DFT results

transition-state theory on HSE06-D3(BJ)//r2SCAN+rVV10 run on amorphous Si3N4 with 4.3 NH2 and 4.3 NH per nm², reaction N-H* + Mo(NtBu)2(NMe2)2 → N-Mo(NtBu)2(NMe2)* + HNMe2 (Mo(NtBu)2(NMe2)2 = bis(tert-butylimido)bis(dimethylamido)molybdenum), 2.33 nm² cell, gas at 10 Pa (remark: r2SCAN+rVV10 missed its lab check on sticking probabilities; its edge-sharing tetrahedra may be unusually reactive; one patch of a glass that a learned potential made; the slab has a lower form) finished: Arrhenius activation energy of the reaction from the adsorbed state at 250 °C = 0.66 eV, common logarithm of the forward reaction rate coefficient (per second, from the adsorbed state) at 250 °C = 3.6, decadic logarithm of the reverse reaction rate constant, k in s⁻¹, at 250 °C = 11.2, log10 of the reaction probability at 250 °C = -4.7
transition-state theory on r2SCAN+rVV10 run on clean Ru(0001), reaction HfCp(NMe2)3 → C11H22HfN3* + H* (by C-H scission; HfCp(NMe2)3 = (cyclopentadienyl)tris(dimethylamido)hafnium) at a full inhibitor layer of CF3COOH (bound by CF3COOH → C2O2F3* + ½ H2; 6.3 per nm²), 1.57 nm² supercell, gas pressure 10 Pa (remark: not checked against measurements; from a constrained structure, not a true saddle; the adsorbed precursor is ionized, so this holds only at about one per cell; the inhibitors move aside, over an unknown barrier; with estimated vibrations) finished: Arrhenius activation energy of the reaction from the adsorbed state at 250 °C = 4.67 eV, lg(A/s⁻¹) for the forward reaction of the adsorbed reactant, T = 250 °C = 8.4, common logarithm of the forward reaction rate coefficient (per second, from the adsorbed state) at 250 °C = -36.6
transition-state theory on optB88-vdW//r2SCAN+rVV10 run on a-HfO2 with a surface OH coverage of 6.7 per nm², reaction [C2H3O2]* + Ru(tmm)(CO)3 → [C2H3O2]Ru(tmm)(CO)2* + CO (Ru(tmm)(CO)3 = tricarbonyl(trimethylenemethane)ruthenium) at a full inhibitor layer of acetic acid (bound by AcOH + OH* → C2H3O2* + H2O; 6.7 per nm²), 1.19 nm² supercell, gas pressure 10 Pa (remark: not checked against measurements; an unconfirmed saddle; one patch of a glass that a learned potential made; with estimated vibrations) finished: Arrhenius activation energy of the reaction from the adsorbed state at 250 °C = 1.88 eV, common logarithm of the forward reaction rate coefficient (per second, from the adsorbed state) at 250 °C = -5.0, decadic logarithm of the reverse reaction rate constant, k in s⁻¹, at 250 °C = 5.8, log10 of the reaction probability at 250 °C = -15.7
transition-state theory on optB88-vdW//r2SCAN+rVV10 run on clean W(110), reaction MoCl5 → MoCl4* + Cl* at a full inhibitor layer of acetic acid (bound by AcOH → C2H3O2* + ½ H2; 7.4 per nm²), less one molecule per cell,, 1.48 nm² supercell, gas pressure 10 Pa (remark: not checked against measurements; each molecule is taken to wait as the bound ion; the adsorbed precursor is ionized, so this holds only at about one per cell; the inhibitors move aside, over an unknown barrier; with estimated vibrations) finished: Arrhenius activation energy of the reaction from the adsorbed state at 400 °C = 1.31 eV, common logarithm of the forward reaction rate coefficient (per second, from the adsorbed state) at 400 °C = 1.6, log10(r_fwd / s⁻¹) per site at 400 °C, reverse reaction neglected = 1.4
transition-state theory on ωB97M-V//r2SCAN+rVV10 run on methyl-functionalized amorphous SiO2 (model of SiOCH) with 2.8 Si-CH3/nm² and 1.4 OH/nm², reaction C4H12NSi* + H2 → C4H13NSi + H* at a full inhibitor layer of bis(dimethylamino)dimethylsilane (bound by SiMe2(NMe2)2 + H* → SiC4H12N* + C2H7N; 0.7 per nm²), 1.45 nm² supercell, gas pressure 10 Pa (remark: r2SCAN+rVV10 missed its lab check on layers' densities and losses; one patch of a glass that a learned potential made; the slab may have a lower form) finished: Arrhenius activation energy of the reaction from the adsorbed state at 250 °C = 2.70 eV, common logarithm of the forward reaction rate coefficient (per second, from the adsorbed state) at 250 °C = -16.4, decadic logarithm of the reverse reaction rate constant, k in s⁻¹, at 250 °C = -2.6, activation energy from the local Arrhenius slope for gaseous product desorption at 250 °C = 0.47 eV, decadic logarithm of the rate constant for release of the gaseous product from the surface in s⁻¹ at 250 °C = 12.7, log10 of the reaction probability at 250 °C = -29.0
transition-state theory on optB88-vdW//r2SCAN+rVV10 run on amorphous Al2O3 with 7.2 OH per nm², reaction O-[C3H9Si]* + Mo(NMe2)4 → O-Mo(NMe2)3* + [C3H9Si]NMe2 (Mo(NMe2)4 = tetrakis(dimethylamido)molybdenum) at a full inhibitor layer of (dimethylamino)trimethylsilane (bound by SiMe3(NMe2) + H* → SiC3H9* + C2H7N; 2.7 per nm²), 1.11 nm² cell, gas at 10 Pa (remark: not checked against measurements; one patch of a glass that a learned potential made; the slab has a lower form; with estimated vibrations) finished: Arrhenius activation energy of the reaction from the adsorbed state at 250 °C = 2.35 eV, common logarithm of the forward reaction rate coefficient (per second, from the adsorbed state) at 250 °C = -13.2, decadic logarithm of the reverse reaction rate constant, k in s⁻¹, at 250 °C = 9.5, log10 of the reaction probability at 250 °C = -23.9
transition-state theory on r2SCAN+rVV10 run on hydroxylated monoclinic ZrO2(-111), with 4.5 bridging OH per nm², reaction Ru(tmm)(CO)3 → Ru(tmm)(CO)2* + CO (Ru(tmm)(CO)3 = tricarbonyl(trimethylenemethane)ruthenium) at a full inhibitor layer of trimethoxy(propyl)silane (bound by Si(nPr)(OMe)3 + H* → SiC5H13O2* + CH4O; 2.3 per nm²), less one molecule per cell,, 1.33 nm² cell, gas at 10 Pa (remark: not checked against measurements; with estimated vibrations) finished: Arrhenius activation energy of the reaction from the adsorbed state at 250 °C = 1.98 eV, lg(A/s⁻¹) for the forward reaction of the adsorbed reactant, T = 250 °C = 13.1, common logarithm of the forward reaction rate coefficient (per second, from the adsorbed state) at 250 °C = -6.0, log10 of the reaction probability at 250 °C = -12.8
transition-state theory on optB88-vdW//r2SCAN+rVV10 run on a-Ta2O5 with a surface OH coverage of 4.7 per nm², reaction O-H* + HfCl4 → O-HfCl3* + HCl at a full inhibitor layer of bis(dimethylamino)dimethylsilane (bound by SiMe2(NMe2)2 + H* → SiC4H12N* + C2H7N; 3.1 per nm²), 1.27 nm² supercell, gas pressure 10 Pa (remark: not checked against measurements; an unconfirmed saddle; one patch of a glass that a learned potential made; the slab has a lower form; with estimated vibrations) finished: Arrhenius activation energy of the reaction from the adsorbed state at 250 °C = 1.35 eV, common logarithm of the forward reaction rate coefficient (per second, from the adsorbed state) at 250 °C = -2.2, log10 of the reaction probability at 250 °C = -14.1
transition-state theory on r2SCAN+rVV10 run on a-TiO2 with a surface OH coverage of 4.1 per nm², reaction C6H6N* + H2 → aniline + H* at a full inhibitor layer of aniline (bound by aniline + OH* → C6H6N* + H2O; 2.7 per nm²), 1.46 nm² supercell, gas pressure 10 Pa (remark: this method missed its lab check on layers' densities and losses; one patch of a glass that a learned potential made) finished: Arrhenius activation energy of the reaction from the adsorbed state at 250 °C = 1.10 eV, lg(A/s⁻¹) for the forward reaction of the adsorbed reactant, T = 250 °C = 10.5, common logarithm of the forward reaction rate coefficient (per second, from the adsorbed state) at 250 °C = -0.2, decadic logarithm of the reverse reaction rate constant, k in s⁻¹, at 250 °C = 7.3, activation energy from the local Arrhenius slope for gaseous product desorption at 250 °C = 1.08 eV, log10 of the prefactor of desorption of the gaseous product in s⁻¹ at 250 °C = 17.9
transition-state theory on r2SCAN+rVV10 run on bare Cu(111), reaction Hacac → acac* + H* (by O-H scission; Hacac = acetylacetone (enol)), 0.88 nm² cell, gas at 10 Pa (remark: this method missed its lab check on sticking probabilities) finished: Arrhenius activation energy of the reaction from the adsorbed state at 250 °C = 0.82 eV, lg(A/s⁻¹) for the forward reaction of the adsorbed reactant, T = 250 °C = 12.7, common logarithm of the forward reaction rate coefficient (per second, from the adsorbed state) at 250 °C = 4.8, decadic logarithm of the reverse reaction rate constant, k in s⁻¹, at 250 °C = 2.6, log10 of the reaction probability at 250 °C = -4.7
transition-state theory on r2SCAN+rVV10 run on pristine TiN(100), reaction Ru(PhEt)(Et-chd) → Ru(PhEt)* + Et-chd* (Ru(PhEt)(Et-chd) = (1-ethyl-1,4-cyclohexadiene)(ethylbenzene)ruthenium) at a full inhibitor layer of bis(dimethylamino)dimethylsilane (bound by SiMe2(NMe2)2 → SiC4H12N* + C2H6N*; 1.1 per nm²), 1.78 nm² supercell, gas pressure 10 Pa (remark: not checked against measurements; a spectator ligand has slipped on or left its metal; a structure isn't fully relaxed; from a constrained structure, not a true saddle; its electronic state is in doubt; with estimated vibrations) finished: Arrhenius activation energy of the reaction from the adsorbed state at 250 °C = 2.68 eV, lg(A/s⁻¹) for the forward reaction of the adsorbed reactant, T = 250 °C = 13.9, common logarithm of the forward reaction rate coefficient (per second, from the adsorbed state) at 250 °C = -11.9
transition-state theory on r2SCAN+rVV10 run on clean Co(0001), reaction Ru(tmm)(CO)3 → Ru(tmm)(CO)2* + CO* (Ru(tmm)(CO)3 = tricarbonyl(trimethylenemethane)ruthenium) at a full inhibitor layer of (dimethylamino)trimethylsilane (bound by SiMe3(NMe2) → SiC5H14N* + ½ H2; 2.0 per nm²), 1.47 nm² supercell, gas pressure 10 Pa (remark: not checked against measurements; from a constrained structure, not a true saddle; the inhibitors move aside, over an unknown barrier; the top may be a constrained point on the way into the layer; with estimated vibrations) finished: Arrhenius activation energy of the reaction from the adsorbed state at 250 °C = 0.32 eV, lg(A/s⁻¹) for the forward reaction of the adsorbed reactant, T = 250 °C = 11.7, common logarithm of the forward reaction rate coefficient (per second, from the adsorbed state) at 250 °C = 8.6, decadic logarithm of the reverse reaction rate constant, k in s⁻¹, at 250 °C = -2.6, log10 of the reaction probability at 250 °C = -3.4
transition-state theory on r2SCAN+rVV10 run on Cu2O(100) with 5.6 bridging OH per nm² (a model of copper's native oxide), reaction HfI4 → HfI3* + I* (with one of the surface's OH pulled off it and onto the Hf in the product's settled form), 1.43 nm² cell, gas at 10 Pa (remark: this method missed its lab check on sticking probabilities; a lower path may exist; includes a rearrangement of the surface; the saddle covers only part of the step) finished: Arrhenius activation energy of the reaction from the adsorbed state at 250 °C = 0.43 eV, lg(A/s⁻¹) for the forward reaction of the adsorbed reactant, T = 250 °C = 12.4, common logarithm of the forward reaction rate coefficient (per second, from the adsorbed state) at 250 °C = 8.2